First-principles data

## formation of W(O)2(OH)(OS(O)2(OH)) and W(O)2(OH)2 from W(O)2(OH)(OW(O)2(OH)) and H2SO4 in water, undissociated molecules at 1 mol/L in pure water, no explicit solvent
ωB97M-V/SMD//B3LYP-D4 results
remark: checked against only a few measurements
ΔG of reaction (25 °C): 26.8 kJ/mol
ΔE_rxn (electronic): 29.0 kJ/mol